Calculated properties

Mn3AlB4 [Pmmm, No. 47] (+2% equibiaxial strain in (001)) was studied in TM, where its DOS within ~0.2 eV of E_F equals 0.406 states/eV per atom, its DOS spin polarization near E_F equals 25.46 % and its maximum site-projected spin moment equals 1.781 μB. Within PBEsol+SOC, NbAg8 [I4/mmm, No. 139] is found to have a DOS within ~0.2 eV of E_F of 0.705 states/eV per atom. Within DFT-PBEsol, Ta3Mo5 [Imm2, No. 44] is found to have a DOS within ~0.2 eV of E_F of 0.488 states/eV per atom. Within HSE12s, Co3Pd2Pt3 [P3m1, No. 156] is found to have a DOS within ~0.2 eV of E_F of 0.482 states/eV per atom, a DOS spin polarization near E_F of -45.70 % and a maximum site-projected spin moment of 2.555 μB. Within r2SCAN+rVV10, NbSnS3Se [P3m1, No. 156] (constrained to the NbPtS3Se lattice) is found to have a DOS within ~0.2 eV of E_F of 0.343 states/eV per atom. Within DFT-PBEsol, A15 V3Pb [Pm-3n] is found to have a DOS within ~0.2 eV of E_F of 1.498 states/eV per atom. Within DFT (LDA), Hf4MnFe3 [P4/mmm, No. 123] is found to have a DOS within ~0.2 eV of E_F of 0.660 states/eV per atom and a maximum site-projected spin moment of 0.001 μB. HfCr3C2N2 [C2/m, No. 12] was studied in DFT-HSE06, where its DOS within ~0.2 eV of E_F equals 0.185 states/eV per atom. Within DFT-HSE06, Fe3GeO4 [I-42m] (at 6 GPa) (remark: not the ground state) is found to have a DOS within ~0.2 eV of E_F of 0.143 states/eV per atom, a DOS spin polarization near E_F of -100 % and a maximum site-projected spin moment of 3.747 μB. C49 zirconium disilicide (pressurized to 10 GPa) was studied in rSCAN, where its DOS within ~0.2 eV of E_F equals 0.187 states/eV per atom. Fe4Al [I4/m] was studied in r2SCAN-L, where its DOS within ~0.2 eV of E_F equals 0.557 states/eV per atom, its DOS spin polarization near E_F equals -17.62 % and its maximum site-projected spin moment equals 2.339 μB. Within WC, Cu3Ag2Sn [Amm2, No. 38] is found to have a DOS within ~0.2 eV of E_F of 0.295 states/eV per atom. Mo3SiC [Cmcm] (on the lattice of Ta3SiC) was studied in optB88-vdW, where its DOS within ~0.2 eV of E_F equals 0.783 states/eV per atom. ordered Fe3Sn0.5Si0.5 [P4/mmm, No. 123] (spin-polarized, FM) was studied in PBEsol+SOC, where its DOS within ~0.2 eV of E_F equals 0.787 states/eV per atom, its maximum site-projected spin moment equals 2.610 μB and its largest single-atom μ_orb (magnitude) equals 0.062 μB. Au3Ag [I4/mmm, No. 139] was studied in DFT-PBEsol, where its DOS within ~0.2 eV of E_F equals 0.273 states/eV per atom, its mean magnitude of the group velocity on the Fermi surface equals 12.22 10⁵ m/s, its Voigt–Reuss–Hill shear modulus equals 30.54 GPa, its polycrystalline Young's modulus (Hill) equals 86.16 GPa, its elastic modulus C11 equals 184.0 GPa and its elastic modulus C12 equals 148.0 GPa. Within DFT-PBEsol, MoFe2B4 [Immm, No. 71] (-2% equibiaxial strain in (001)) is found to have a DOS within ~0.2 eV of E_F of 0.521 states/eV per atom, a DOS spin polarization near E_F of -60.82 %, a maximum site-projected spin moment of 0.723 μB, an energy relative to the unstrained structure of 13.69 meV per atom and a mean in-plane stress (negative in compression) of -13.84 GPa. PdAu2Sn4 [R-3m, No. 166] was studied in DFT-r2SCAN, where its DOS within ~0.2 eV of E_F equals 0.404 states/eV per atom. Within vdW-DF-cx, Pd4Ag3Sn2 [C2/m] is found to have a DOS within ~0.2 eV of E_F of 0.297 states/eV per atom. Within SCAN, HfPd2NiGe2 [P-4m2, No. 115] is found to have a DOS within ~0.2 eV of E_F of 0.648 states/eV per atom. Co6CuAg [Pmm2] was studied in DFT-HSE06 (remark: doubtful: the cells may be in different spin or electronic states, so their differences needn't come from the stated change), where its DOS within ~0.2 eV of E_F equals 0.300 states/eV per atom, its DOS spin polarization near E_F equals -25.88 % and its maximum site-projected spin moment equals 2.160 μB. Sc3CuO [Cmcm] (at 4.5 GPa) was studied in DFT-r2SCAN, where its DOS within ~0.2 eV of E_F equals 0.812 states/eV per atom. Sb2O2Se [Immm, No. 71] (pressurized to 0.5 GPa) was studied in optB88-vdW, where its DOS within ~0.2 eV of E_F equals 0.063 states/eV per atom. Within DFT-PBEsol, LaAu2Cu2 [I4/mmm] is found to have a DOS within ~0.2 eV of E_F of 0.428 states/eV per atom, a Voigt–Reuss–Hill shear modulus of 11.58 GPa, a polycrystalline Young's modulus (Hill) of 33.54 GPa, an elastic modulus C11 of 119.9 GPa, an elastic modulus C12 of 89.19 GPa and an elastic modulus C13 of 105.4 GPa. Within DFT-r2SCAN, MgNiN [P4/mmm, No. 123] (remark: doubtful: the average over energy may be far from the value at the Fermi level itself, and can even change the other way) is found to have a DOS within ~0.2 eV of E_F of 0.650 states/eV per atom. Within DFT (LDA), Fe6CdSi [R-3m, No. 166] (remark: doubtful: the result may owe much to the strain of another method's geometry) is found to have a DOS within ~0.2 eV of E_F of 0.999 states/eV per atom and a DOS spin polarization near E_F of -47.94 %. Within DFT-r2SCAN, V2W2Mo3 [C2/m, No. 12] is found to have a DOS within ~0.2 eV of E_F of 0.484 states/eV per atom. Within DFT-HSE06, Al4NbC5 [I4/m, No. 87] is found to have a DOS within ~0.2 eV of E_F of 0.414 states/eV per atom. Hg4SnS4Te [R3m, No. 160] (constrained to the Pb4SnS4Te lattice) was studied in rev-vdW-DF2 (remark: doubtful), where its DOS within ~0.2 eV of E_F equals 0.166 states/eV per atom. PbZn4Se5 [I4/mmm] was studied in DFT-PBEsol, where its DOS within ~0.2 eV of E_F equals 0.178 states/eV per atom. Within WC, CaZnGe [P6_3/mmc, No. 194] is found to have a DOS within ~0.2 eV of E_F of 0.210 states/eV per atom, a Voigt–Reuss–Hill shear modulus of 46.03 GPa, a polycrystalline Young's modulus (Hill) of 110.2 GPa, an elastic modulus C11 of 159.8 GPa, an elastic modulus C12 of 39.39 GPa and an elastic modulus C13 of 34.48 GPa. Within DFT-HSE06, InCu2SnBi [C2/m, No. 12] is found to have a DOS within ~0.2 eV of E_F of 0.317 states/eV per atom. Within DFT-PBEsol, Y2Mn2Ga2B [C2/m] (+1% biaxial strain in the (100) plane) is found to have a DOS within ~0.2 eV of E_F of 0.623 states/eV per atom, an energy relative to the unstrained structure of 2.058 meV per atom and a mean in-plane stress (negative in compression) of 1.983 GPa.